Calculated properties

MgAg2SiTe4 (I-42m), -3% biaxial strain in the (100) plane, other dimensions held | DFT (PBEsol) (remark: without LO-TO splitting) | highest zone-center phonon frequency 365 cm-1
BaAgPSe3 (P21/m) | DFT (PBEsol) (remark: without LO-TO splitting) | highest zone-center phonon frequency 319 cm-1
RuHfY$_{4}$ (P4/mmm) | DFT (PBEsol) (remark: without LO-TO splitting) | highest zone-center phonon frequency 185 cm-1
Ca2ZrO4 (Pbam) | r2SCAN meta-GGA (remark: without LO-TO splitting) | highest zone-center phonon frequency 652 cm-1
W$_{3}$Ta (Immm), (001) plane strained biaxially by -2% | DFT (PBEsol) (remark: without LO-TO splitting) | highest zone-center phonon frequency 233 cm-1
Ca$_{4}$PNBr$_{2}$ (P2/m) | r2SCAN meta-GGA (remark: without LO-TO splitting) | highest zone-center phonon frequency 379 cm-1
Zr$_{2}$HfO (Cmmm) | DFT (PBEsol) (remark: without LO-TO splitting) | highest zone-center phonon frequency 534 cm-1
Mg6ZnS2Se5 (R3m) | DFT (PBEsol) (remark: without LO-TO splitting) | highest zone-center phonon frequency 386 cm-1
Cd$_{2}$Zn$_{2}$SeTe$_{3}$ (Amm2) | r2SCAN meta-GGA (remark: without LO-TO splitting) | highest zone-center phonon frequency 181 cm-1
SrNiSnN (P4/nmm) | SevenNet-0 (machine-learned potential) (remark: without LO-TO splitting) | highest zone-center phonon frequency 542 cm-1
ZrSrP$_{2}$O$_{8}$ (C2/m) | DFT (PBEsol) (remark: without LO-TO splitting) | highest zone-center phonon frequency 1180 cm-1
HfCuNi3Zn (R3m) | PET-OMat-S (machine-learned potential) (remark: without LO-TO splitting) | highest zone-center phonon frequency 380 cm-1